First-principles data

[PBE0-D3(BJ)] gaseous As(NCO)3: coordination bond length As-N, central atom to ligand = 1.840 Å, q(As) of the central atom, IAO = 1.14 e, net atomic charge of the central arsenic atom by Bader partitioning = 1.73 e